DFT results

crystal & space group & case & method & remark & result \\
\hline
ordered Cd$_{0.25}$Mg$_{0.625}$Zn$_{0.125}$Te & Amm2 & - & optB88-vdW & - & m$_{h}$* (harmonic average over directions) 0.323 m_e \\
MgHfO$_{3}$ & R$\bar{3}$ & - & HSE06 & doubtful & m$_{h}$* (harmonic average over directions) 2.264 m_e \\
ordered In$_{0.25}$Al$_{0.75}$P$_{0.75}$As$_{0.25}$ & Pm & - & mBEEF & - & m$_{h}$* (harmonic average over directions) 0.411 m_e \\
TeSe2O6 & P21/c & - & mBEEF & - & m$_{h}$* (harmonic average over directions) 0.465 m_e; median energy of optical excitations 5.668 eV \\
Na5AuBr3Cl & Cm & - & SOGGA & - & m$_{h}$* (harmonic average over directions) 1.258 m_e; formation energy referenced to the C2/m phases of Na$_{5}$AuCl$_{4}$ and Na$_{5}$AuBr$_{4}$ 2.040 meV atom⁻¹ \\
LuInI$_{6}$ & C2 & - & r2SCAN+D3(BJ) & - & m$_{h}$* (harmonic average over directions) 1.077 m_e \\
RbLiZnO$_{2}$ & C2/m & - & r2SCAN & - & m$_{h}$* (harmonic average over directions) 1.539 m_e \\
ordered Cs$_{0.5}$K$_{0.5}$MgSb$_{0.25}$As$_{0.75}$ & I4mm & - & r2SCAN & - & m$_{h}$* (harmonic average over directions) 0.627 m_e; modulus of rigidity (Hill average) 13.47 GPa; modulus of elasticity (Hill average) 33.34 GPa; formation energy referenced to the P4mm phases of CsKMg$_{2}$Sb$_{2}$ and CsKMg$_{2}$As$_{2}$ 13.12 meV atom⁻¹; Voigt-Reuss-Hill Poisson ratio ν$_{VRH}$ 0.238; polycrystalline longitudinal elastic wave velocity v$_{l}$ 3.333 km/s \\
HfSn$_{2}$SiO$_{8}$ & Immm & - & PBEsol & - & m$_{h}$* (harmonic average over directions) 1.626 m_e; modulus of rigidity (Hill average) 92.80 GPa; modulus of elasticity (Hill average) 242.2 GPa; Voigt-Reuss-Hill Poisson ratio ν$_{VRH}$ 0.305; polycrystalline longitudinal elastic wave velocity v$_{l}$ 6.836 km/s \\
BaSI & C2/m & - & r2SCAN & - & m$_{h}$* (harmonic average over directions) 1.412 m_e \\
Sc$_{2}$C$_{3}$N$_{6}$ & C2/m & - & BLYP & - & m$_{h}$* (harmonic average over directions) 1.196 m_e \\
MgP$_{2}$ & Pna2$_{1}$ & - & TASK & - & m$_{h}$* (harmonic average over directions) 1.064 m_e \\
RaPtBr$_{2}$Cl$_{4}$ & C2 & - & PBEsol & - & m$_{h}$* (harmonic average over directions) 1.639 m_e; formation energy referenced to the R$\bar{3}$m phases of RaPtCl$_{6}$ and RaPtBr$_{6}$ 7.859 meV atom⁻¹ \\
SrI$_{2}$ & R$\bar{3}$m & - & mBEEF & - & m$_{h}$* (harmonic average over directions) 1.030 m_e \\
Y$_{4}$Hf$_{3}$O$_{12}$ & P$\bar{1}$ & - & r2SCAN & doubtful & m$_{h}$* (harmonic average over directions) 2.001 m_e \\
Cu2SnCl6 & R-3 & sheet, 1 layer & r2SCAN+D3(BJ) & - & m$_{h}$* (harmonic average over directions) 2.344 m_e \\
CaTlI3 & P21/m & sheet, 1 layer & rVV10 & - & m$_{h}$* (harmonic average over directions) 0.682 m_e \\
SnGeO$_{3}$ & R$\bar{3}$ & 2D form, 1 layer & r2SCAN & - & m$_{h}$* (harmonic average over directions) 1.338 m_e \\
GaAl$_{2}$Te$_{3}$ & C2/m & - & r2SCAN+rVV10 & - & m$_{h}$* (harmonic average over directions) 0.478 m_e \\
Mg$_{2}$Nb$_{2}$O$_{7}$ & C2/m & - & vdW-DF-C09 & - & m$_{h}$* (harmonic average over directions) 1.566 m_e \\
CaAg2GeF8 & Cmmm & - & r2SCAN & doubtful & m$_{h}$* (harmonic average over directions) 6.009 m_e \\
Cs$_{4}$BeAs$_{2}$ & R$\bar{3}$m & - & PBEsol & - & m$_{h}$* (harmonic average over directions) 1.059 m_e; modulus of rigidity (Hill average) 6.43 GPa; modulus of elasticity (Hill average) 16.76 GPa; C11 24.10 GPa; C12 11.29 GPa; C13 5.93 GPa \\
Al7GaN4P4 & P1 & - & LMBJ & doubtful & m$_{h}$* (harmonic average over directions) 0.535 m_e \\
ordered ScOCl$_{0.5}$Br$_{0.5}$ & Pmm2 & - & N12 & doubtful & m$_{h}$* (harmonic average over directions) 1.852 m_e \\